ordered BaZr0.5Ti0.5O3 [Fm-3m], neutral oxygen vacancy (V_O), 30-atom cell by r²SCAN (remark: doubtful: the moment doesn't fit the electron count, so bands are partly filled on this k-mesh) -> net spin magnetization integrated over the cell 1.673 μB, maximum local spin moment 0.501 μB
ordered Sb2S0.5SeTe1.5, bismuth dopant on a selenium site (Bi_Se) (6-fold site) in a sheet, 1 in 4 by GGA-PBE (remark: doubtful: the moment doesn't fit the electron count, so bands are partly filled on this k-mesh) -> net spin magnetization integrated over the cell 0.778 μB, maximum local spin moment 0.108 μB
Zn3In2Te6 [P3m1], cadmium dopant on an indium site (Cd_In) (4-fold site), 1 in 6 by rVV10 (remark: doubtful: the moment doesn't fit the electron count, so bands are partly filled on this k-mesh) -> net spin magnetization integrated over the cell 0.554 μB, maximum local spin moment 0.046 μB
InAl2P2As [P3m1], neutral As vacancy, 24-atom cell by GGA-PBE (remark: doubtful: the moment doesn't fit the electron count, so bands are partly filled on this k-mesh) -> net spin magnetization integrated over the cell 0.778 μB, maximum local spin moment 0.188 μB
ordered Zr0.5Ti0.5SSe [P3m1], neutral native selenium interstitial (Se_i), under -3% of biaxial strain in the (0001) plane, 24-atom cell by LDA (remark: doubtful: the moment doesn't fit the electron count, so bands are partly filled on this k-mesh) -> net spin magnetization integrated over the cell 0.536 μB, maximum local spin moment 0.091 μB
CsRbZrCl6 [F-43m], neutral Rb vacancy, 36-atom cell by GGA-PBE -> net spin magnetization integrated over the cell 0.997 μB, maximum local spin moment 0.021 μB
MgZnSiO4 [Imma], neutral silicon vacancy (V_Si), 28-atom cell by optB88-vdW (remark: doubtful: the run may have ended in a false, metastable or unconverged electronic or spin state) -> net spin magnetization integrated over the cell 1.958 μB, maximum local spin moment 0.357 μB
ordered Hf0.75Ti0.25S1.25Se0.75 [P3m1], niobium dopant on a titanium site (Nb_Ti), 1 in 4 by vdW-DF2 (remark: doubtful) -> net spin magnetization integrated over the cell 0.496 μB, maximum local spin moment 0.221 μB
zinc blende GaP, neutral gallium on the phosphorus site (Ga_P), 32-atom cell by PBE+D3(BJ) (remark: doubtful: the moment doesn't fit the electron count, so bands are partly filled on this k-mesh) -> net spin magnetization integrated over the cell 0.889 μB, maximum local spin moment 0.217 μB
cubic perovskite KMgF3, neutral fluorine vacancy (V_F), 40-atom cell by PBE+D3 (remark: doubtful) -> net spin magnetization integrated over the cell 0.000 μB, maximum local spin moment 0.000 μB
ordered Ge0.5Si0.5O2 [Cmmm], bismuth dopant on a germanium site (Bi_Ge), 1 in 4 by GGA-PBEsol (remark: doubtful) -> net spin magnetization integrated over the cell 0.372 μB, maximum local spin moment 0.095 μB
ordered In0.75Ga0.25Te0.5Se0.5 [P3m1], iodine dopant on a tellurium site (I_Te) (next to 3 Ga), 1 in 8 by PBE+D3(BJ) (remark: doubtful) -> net spin magnetization integrated over the cell 0.430 μB, maximum local spin moment 0.020 μB
defect chalcopyrite ZnGa2S4, nitrogen dopant on a sulfur site (N_S), 1 in 20 by LDA -> net spin magnetization integrated over the cell 1 μB, maximum local spin moment 0.700 μB
SiO2 [I4/mcm], neutral Si vacancy, 24-atom cell by rev-vdW-DF2 -> net spin magnetization integrated over the cell 4 μB, maximum local spin moment 0.738 μB
HfSiC2 [P3m1], neutral silicon vacancy (V_Si) (site 1 of 3), 36-atom cell by r²SCAN -> net spin magnetization integrated over the cell 2 μB, maximum local spin moment 0.389 μB
ordered In0.5Ga0.5AlSe3 [R3], neutral native indium interstitial (In_i), 30-atom cell by GGA-PBEsol (remark: doubtful) -> net spin magnetization integrated over the cell 0.157 μB, maximum local spin moment 0.014 μB